First-principles data

- (1 0 1) ScMnCo surface [Imma]: DFT (r2SCAN) WF 3.2 eV
- LuHf2Pt3Sn2Bi [Cmc21], (310) surface: DFT (r2SCAN) WF 3.6 eV
- (5 1 0) La$_{3}$CoC$_{4}$ surface [C2/m], NSP calculation: r2SCAN+rVV10 WF 2.6 eV
- (1 3 1) Rh$_{3}$SbTe$_{2}$ surface [Cmcm]: r2SCAN+rVV10 WF 4.7 eV
- Hf2TaO2N [Amm2], (120) surface: DFT (r2SCAN) WF 3.3 eV
- (21$\bar{3}$0) Zr$_{3}$Ta$_{2}$Ga$_{3}$C surface [P6$_{3}$/mcm]: DFT (r2SCAN) WF 4.6 eV
- (1 0 $\bar{1}$) Sc$_{5}$Zr$_{2}$Ta$_{3}$Os$_{10}$ surface [C2/m]: DFT (r2SCAN) WF 3.9 eV
- V2MoC3 [C2/m], (10-1) surface: DFT (r2SCAN) WF 4.3 eV
- (0 1 0) Ru$_{3}$Nb$_{5}$O$_{16}$ surface [Cmm2]: DFT (r2SCAN) WF 5.4 eV
- (0 1 0) SrCoAl$_{4}$ surface [Cmcm], NSP calculation: DFT (r2SCAN) WF 3.9 eV
- Pt6Cu3H [Pmmn], (301) surface: DFT (r2SCAN) WF 5.5 eV
- YFe3 [R-3m], (01-12) surface: DFT (r2SCAN) WF 3.4 eV